DFT results

According to DFT (r2SCAN), the (10-1) surface of Nd7Sc8ThO24 in Pm has a surface energy of 1.15 J/m2.